beta-P₄S₅, -0.75% uniaxial strain parallel to [001] by PET-OMAD-S+D3(BJ) (machine-learned potential) => energy relative to the unstrained cell 0.075 meV/atom, uniaxial stress, positive in tension -0.144 GPa